Calculated properties

Mg2CdFeO4 (space group P4/mmm), at 7.5 GPa / DFT (PBEsol) / density of states within about 0.2 eV of the Fermi energy 0.379 states/eV per atom / spin polarization near EF -70.49 % / maximum site-projected spin moment 2.731 μ_B
PtNiGeSi (space group Pm), +2.4% isotropic strain within the (001) plane / DFT (PBEsol) / density of states within about 0.2 eV of the Fermi energy 0.337 states/eV per atom
VNb2CN2 (space group P3m1) / r2SCAN+rVV10 / density of states within about 0.2 eV of the Fermi energy 0.542 states/eV per atom
barium tin oxide (BaSnO3) (space group R-3c) / r2SCAN meta-GGA / calculated electronic band gap 1.67 eV [expt.: BaSnO3 (cubic): band gap = 2.95 eV (single crystal, indirect, undoped, optical absorption)]
Ba2TiZrO6 (space group P4/mmm), on the lattice of Ba2HfZrO6 / PBEsol+U / calculated Eg (direct) 2.282 eV
VPb3 (space group Pm-3n) / DFT (PBEsol) / ΔHf 0.48 eV atom⁻¹
α-quartz silicon dioxide (space group P3_221), [11-20] axis strained uniaxially by -1% / DFT (PBEsol) / conduction-band effective mass 0.50 m_0 [expt.: SiO2 (amorphous): electron mass = 0.5 m_e (film, tunnelling effective mass, thermally grown thin oxide, Fowler-Nordheim tunnelling)]
Ta5VN3 (space group Cm) / SCAN / density of states within about 0.2 eV of the Fermi energy 0.387 states/eV per atom
WTiO4 (space group I-4m2), -2% isotropic strain within the (001) plane / PBEsol+U / volume per atom 10.7 Å³ per atom
Ge5Si7 (space group P3m1) / r2SCAN meta-GGA (remark: doubtful: it includes the strain energy of another functional's geometry) / ΔHf 0.02 eV atom⁻¹
Sn2CS2 (space group I4/mmm) / r2SCAN+rVV10 / theoretical density 5.767 g/cm³ / mean nearest-neighbour distance 2.396 angstrom / a 4.780 angstrom / unit-cell parameter c 7.902 angstrom / mean distance d_avg of the 2 nearest atoms from the Sn site 2.390 angstrom
ScZn3C2 (space group P6/mmm) / PET-OMat-S (machine-learned potential) (remark: without LO-TO splitting) / maximum zone-center phonon frequency (no LO-TO splitting) 458 cm-1